DFT results

PBE predicts that CoMg2 (space group P-3m1) has a ΔEf of 0.2 eV/atom.
SCAN gives HfZrC2 (space group R-3m) (remark: doubtful: it includes the strain energy of another functional's geometry) a ΔEf of -1.1 eV/atom.
MACE-MPA-0 (machine-learned potential) gives PtIrGeSi (space group Pmn21) a ΔEf of -0.6 eV/atom.
PET-OMAD-S (machine-learned potential) predicts that 1T-titanium ditelluride (remark: doubtful: it includes the strain energy of another functional's geometry) has a ΔEf of -0.7 eV/atom. In experiments on it, the formation enthalpy is -50.9 kcal/mol.
MACE-MPA-0+D3(BJ) (machine-learned potential) gives RbBH8O7 (space group P-1, no. 2) a ΔEf of -1.4 eV/atom.
LDA predicts that PZT 50/50 (space group P4mm, no. 99) (remark: doubtful: it includes the strain energy of another functional's geometry) has a ΔEf of -2.7 eV/atom.
revPBE gives Tl2ClI (space group Amm2, no. 38) (remark: doubtful: it includes the strain energy of another functional's geometry) a ΔEf of -0.8 eV/atom.
PBEsol predicts that Pb5SeTe4 (space group I4/mmm, no. 139) has a ΔEf of -0.4 eV/atom.
PBE gives hexagonal lanthana (space group P-3m1, no. 164) (remark: doubtful: it includes the strain energy of another functional's geometry) a ΔEf of -3.4 eV/atom. In experiments on La2O3 (P-3m1), the formation enthalpy is -430.5 kcal/mol (298 K).
PBEsol predicts that SrSn2 (space group P6/mmm) has a ΔEf of -0.5 eV/atom.
PBE gives AuAlSe2 (space group P3m1) a ΔEf of -0.3 eV/atom.
LDA predicts that SnTiSe4 (space group P2/m, no. 10) (remark: doubtful: it includes the strain energy of another functional's geometry) has a ΔEf of -0.7 eV/atom.
PBEsol predicts that GaIn5As6 (space group Pm, no. 6) (remark: doubtful: it includes the strain energy of another functional's geometry) has a ΔEf of -0.2 eV/atom.
PBE gives NbSrO3 (space group Imma, no. 74) (remark: doubtful: it includes the strain energy of another functional's geometry) a ΔEf of -2.7 eV/atom.
PBE+U gives Ru3Gd2Si5 (space group Ibam, no. 72) a ΔEf of -0.8 eV/atom.
MACE-MPA-0 (machine-learned potential) predicts that HgCdTe2 (space group Cm, no. 8) (Cm-ordered, unlike-pair fraction 56%) has a ΔEf of -0.3 eV/atom.